First-principles data

According to r2SCAN+rVV10, CoCp2 adsorbed on bare GaN(10-10) (undissociated, 1.01 molecules/nm²) (remark: partly dissociated, with a bond stretched by over 18%) has a maximum change in C–H bond length upon adsorption of 0.020 Å.